With rigid-ion Morse (force field), we obtain for BaMg2O3 (Immm) (+0.8% biaxial strain in the (100) plane) an energy relative to the unstrained cell of 0.634 meV/atom and a mean in-plane stress, positive in tension of 0.955 GPa.

With DFT (PBEsol), we obtain for CoPS (Pmn2_1) (+1% uniaxial strain along [100]) an energy relative to the unstrained cell of 1.001 meV/atom and a uniaxial stress, positive in tension of 2.461 GPa.

With vdW-DF3-opt2, we obtain for Mg2Hg2Se3Te (R3m) (+2% biaxial strain in the (11-20) plane) an energy relative to the unstrained cell of 4.719 meV/atom and a mean in-plane stress, positive in tension of 1.293 GPa.

Calculations on β-Al2TiO5 (-2.4% uniaxial strain along [010]) with DFT (PBEsol) yield an energy relative to the unstrained cell of 5.130 meV/atom and a uniaxial stress, positive in tension of -6.723 GPa.

With r2SCAN meta-GGA, we obtain for KRhSe2 (R3m) (-1.5% biaxial strain in the (0001) plane) an energy relative to the unstrained cell of 4.423 meV/atom and a mean in-plane stress, positive in tension of -2.082 GPa.

With Stillinger-Weber (force field), we obtain for ordered HgSe0.75Te0.25 (R3m) (-1.2% biaxial strain in the (11-20) plane) an energy relative to the unstrained cell of 1.960 meV/atom and a mean in-plane stress, positive in tension of -0.893 GPa.

With MACE-MPA-0 (machine-learned potential), we obtain for Zr4Si2CN (P-3m1) (-0.75% biaxial strain in the (0001) plane) an energy relative to the unstrained cell of 1.554 meV/atom and a mean in-plane stress, positive in tension of -2.053 GPa.

With PBEsol+D4, we obtain for In2Al2PAs3 (P-4m2) (+2% biaxial strain in the (110) plane) an energy relative to the unstrained cell of 5.470 meV/atom and a mean in-plane stress, positive in tension of 1.767 GPa.

Calculations on Y6InBiO2 (Fm-3m) (+0.5% uniaxial strain along [110]) with PET-OMAD-S (machine-learned potential) yield an energy relative to the unstrained cell of 0.211 meV/atom and a uniaxial stress, positive in tension of 0.602 GPa.

Calculations on pyrite-type MgO2 (-1.5% biaxial strain in the (001) plane, other dimensions held) with PBEsol+D3(BJ) yield an energy relative to the unstrained cell of 4.711 meV/atom and a mean in-plane stress, positive in tension of -5.631 GPa.

Calculations on 2H-WS2 (+6.75% shear strain between [0001] and [1-100]) with GFN1-xTB (tight binding) (remark: doubtful: it relaxed to a cell whose proportions differ from the given one's by over 8%) yield an energy relative to the unstrained cell of 2.304 meV/atom and a shear stress of 0.377 GPa.

With DFT-LDA, we obtain for K2BeGeTe4 (I-4) (+1% biaxial strain in the (001) plane) an energy relative to the unstrained cell of 0.961 meV/atom and a mean in-plane stress, positive in tension of 0.519 GPa.